Crystal	System	Method	Remark	Highest temperature of the ALD window, scanned from 50 to 400 °C [°C]
thermal Ir ALD on Ir(211) using (MeCp)Ir(COD) followed by NH3	doses: 10 Pa for 2 s then 100 Pa for 10 s, with 5 s purges, cod: 1,5-cyclooctadiene	a mean-field microkinetic model on RPBE//rev-vdW-DF2 (worse than guessing on published processes)	this model missed its lab check; every site acts as a step edge in the model; the precursor already loosens a ligand as it lands; the model has no sink for the precursor's carbon, so any that stays limits growth; no sign that the precursor is stable	400
three-step thermal ALD of Ru on the Ru(0001) surface with sequential [RuCl2(CO)3]2, CH3CH2I and H2 exposures	doses: 10 Pa for 2 s then 100 Pa for 10 s then 100 Pa for 10 s, with 5 s purges	a mean-field microkinetic model on r²SCAN+rVV10//rev-vdW-DF2 (worse than guessing on published processes)	this model missed its lab check; the model has no sink for the precursor's carbon, so any that stays limits growth; no sign that the precursor is stable; near this end, the outcome rests on a by-product's vapour pressure, which is very unsure	375
two-step (AB) thermal ALD of Rh on single-crystal Rh(211), A = Rh(CH2CHCH2)3, B = H2O	doses: 10 Pa for 2 s then 100 Pa for 10 s, with 5 s purges	a mean-field microkinetic model on rev-vdW-DF2 (worse than guessing on published processes)	this model missed its lab check; every site acts as a step edge in the model; the precursor already loosens a ligand as it lands; the model has no sink for the precursor's carbon, so any that stays limits growth; no sign that the precursor is stable; rests on which adsorbates are assumed to crowd each other; the precursor may go on decomposing, so the real window may end far lower; the film may be impure	400